Computed values

We ran PET-OMAD-S (machine-learned potential) on Hf2PtSe7TeZr (Pm) (remark: doubtful: it includes the strain energy of another functional's geometry) and found that its E_form is -0.99 eV atom⁻¹. When TaMn (Pm-3m) is calculated with RPA@PBEsol (remark: doubtful: it includes the strain energy of another functional's geometry), the E_form is -0.29 eV atom⁻¹. When S2Se4TiZr2 (C2/m) is calculated with rVV10, the E_form is -1.35 eV atom⁻¹. When LiK3S2 (P-4m2) is calculated with GAM, the E_form is -0.83 eV atom⁻¹. When CHf2N3V2 (Cmmm) is calculated with PET-OMat-S (machine-learned potential), the E_form is -1.24 eV atom⁻¹. We ran DFT-r2SCAN on BaPdTe (I41md) and found that its E_form is -1.35 eV atom⁻¹. When BeCdGe2P4 (I-4) is calculated with DFT-r2SCAN, the E_form is -0.21 eV atom⁻¹. When BaIrO2 (Cmcm) is calculated with r²SCAN+D3(BJ), the E_form is -1.77 eV atom⁻¹. When Ag2GeHgSSe3 (Cm) is calculated with PET-OMat-S (machine-learned potential), the E_form is -0.21 eV atom⁻¹. We ran r²SCAN+rVV10 on Bi2CuO2Y2Zn (P-4m2) and found that its E_form is -1.78 eV atom⁻¹. We ran MS-B86bl on As4GeHg2Sn (I-4) and found that its E_form is -0.02 eV atom⁻¹. When CrN6Ti3V2 (C2/m) is calculated with DFT-r2SCAN, the E_form is -1.50 eV atom⁻¹.